Simulation summary

| compound | symmetry | case | functional | remark | result |
|---|---|---|---|---|---|
| VCo₂Si₃ | P-4m2 | - | DFT-r2SCAN | without LO-TO splitting | ω_max(Γ) 403 cm^-1 |
| GaNaFr₂ClF₅ | I4mm | - | DFT-PBEsol | doubtful: the cell and its end members may not have kept one structure | mixing enthalpy with respect to Fm-3m Fr₂NaGaF₆ and Fm-3m Fr₂NaGaCl₆ 44.43 meV atom⁻¹ |
| RuGe2 | C2/m | at 10 GPa | DFT-PBEsol | - | softest optical mode frequency at q = 0 (negative if unstable) 133.2 cm^-1 |
| Ta₃VCN₃ | P3m1 | - | DFT-PBEsol | - | elastic modulus C33 834.4 GPa; elastic modulus C44 201.7 GPa; Hill-averaged Poisson ratio 0.230; polycrystalline P-wave velocity 6.975 km s⁻¹; polycrystalline transverse sound velocity 4.132 km s⁻¹; Debye temperature from elastic wave velocities 626.9 K |
| AuYSTe | R-3m | - | DFT-PBEsol | - | compression modulus 71 GPa |
| Ni₂VSi₂ | I4/mmm | - | MACE-MPA-0 (machine-learned potential) | without LO-TO splitting | ω_max(Γ) 522 cm^-1 |
| MoSi2-type AlAu₂ | I4/mmm | +1% biaxial strain in the (001) plane, other dimensions held | PBEsol+SOC | - | electronic DOS in a window of about ±0.2 eV centered on the Fermi energy 0.250 states/eV per atom; Fermi velocity averaged over the Fermi surface 10.95 10⁵ m/s; E_strain 3.123 meV atom⁻¹; average in-plane normal stress (+ tensile, − compressive) 3.009 GPa |
| Ga₆As₅Sb | P-4m2 | - | DFT-PBEsol | without LO-TO splitting | ω_max(Γ) 270 cm^-1 |